## Sc8ZrN6 (R-3)
r²SCAN results
field gradient Vzz (N): 0.59 ×10²¹ V/m²
field gradient's asymmetry (N): 0.38
quadrupole coupling size (N): 0.290 MHz
highest NQR line (N): 0.245 MHz

## BaMgZnBi2 (P3m1)
r2SCAN+rVV10 results
field gradient Vzz (Ba): -2.02 ×10²¹ V/m²
field gradient's asymmetry (Ba): 0.00
quadrupole coupling size (Ba): 11.5 MHz
highest NQR line (Ba): 5.77 MHz
field gradient Vzz (Mg): -0.13 ×10²¹ V/m²
field gradient's asymmetry (Mg): 0.00

## AgK$_{6}$Br$_{5}$ (C2/m)
r2SCAN+rVV10 results
field gradient Vzz (Ag): -0.067 ×10²¹ V/m²
field gradient's asymmetry (Ag): 0.06

## NbSc$_{5}$ (Cmmm)
r²SCAN results
field gradient Vzz (Nb): -0.48 ×10²¹ V/m²
field gradient's asymmetry (Nb): 0.22
quadrupole coupling size (Nb): 3.71 MHz
highest NQR line (Nb): 0.617 MHz

## InNi$_{3}$ (Pmmn)
r²SCAN results
field gradient Vzz (In): -2.26 ×10²¹ V/m²
field gradient's asymmetry (In): 0.57
quadrupole coupling size (In): 42.2 MHz
highest NQR line (In): 6.85 MHz

## Au$_{5}$Ag (Cm)
r²SCAN results
field gradient Vzz (Ag): 2.39 ×10²¹ V/m²
field gradient's asymmetry (Ag): 0.53

## Co$_{3}$Rb$_{2}$Se$_{4}$ (Fmmm)
r2SCAN+rVV10 results
field gradient Vzz (Rb): -2.75 ×10²¹ V/m²
field gradient's asymmetry (Rb): 0.40
quadrupole coupling size (Rb): 8.88 MHz
highest NQR line (Rb): 4.56 MHz
field gradient Vzz (Se): -6.94 ×10²¹ V/m²
field gradient's asymmetry (Se): 0.10

## Mn$_{5}$Sb (Cmmm)
r²SCAN results
field gradient Vzz (Sb): 3.93 ×10²¹ V/m²
field gradient's asymmetry (Sb): 0.34
quadrupole coupling size (Sb): 51.6 MHz
highest NQR line (Sb): 15.1 MHz